DFT results

Crystal; Symmetry; Case; Method; Result
Ga2AlP3; #156; +2% biaxial strain in the (0001) plane, other dimensions held; DFT (PBEsol); lowest optical phonon at the zone centre (negative if imaginary) 75.24 cm⁻¹
HfTa2C2Si; #164; -; DFT (r2SCAN); density of states within about 0.2 eV of the Fermi level 0.561 states/eV per atom
TiCrC2; #166; +1.6% biaxial strain in the (11-20) plane, other dimensions held; DFT-LDA; theoretical band gap 0.00 eV
Ti3Bi; #194; -; DFT (r2SCAN); volume 18.5 Å³/atom
Mo6PtAl; #200; -; r2SCAN+rVV10; density of states within about 0.2 eV of the Fermi level 0.486 states/eV per atom
magnesium aluminium oxide spinel; -; -; HSE06@PBE; theoretical smallest direct gap 7.077 eV
AlTaCSi; #160; on the lattice of HfTaCSi; DFT (PBEsol); "density of states within about 0.2 eV of the Fermi level 0.318 states/eV per atom; mean Fermi velocity 5.832 10⁵ m/s"
Mo2Ru2CP3; #156; +2.25% biaxial strain in the (0001) plane, other dimensions held; PET-MAD-S 1.6 (machine-learned potential); "energy relative to the unstrained cell 17.99 meV/atom; mean in-plane stress, positive in tension 9.165 GPa"
KBiHf2O6; #25; -; MACE-MPA-0 (machine-learned potential); lowest optical phonon at the zone centre (negative if imaginary) -37.42 cm⁻¹
TaNbN; #156; -; DFT (PBEsol); volume 13.3 Å³/atom
AlGaS2Te; Imm2; -; DFT (PBEsol); volume 25.2 Å³/atom
Ta3Mo; #123; -1.5% biaxial strain in the (001) plane; DFT-LDA; "density of states within about 0.2 eV of the Fermi level 1.065 states/eV per atom; energy relative to the unstrained cell 8.283 meV/atom; mean in-plane stress, positive in tension -5.398 GPa"